Simulation summary

crystal & symmetry & case & theory & frequency below which heat is carried in 100 nm grains (50%) [cm-1] & frequency below which heat is carried in 100 nm grains (90%) [cm-1] \\
\hline
HTB-iron trifluoride & No. 63 & at T = 300 K & r2SCAN+U & 94 & 355 \\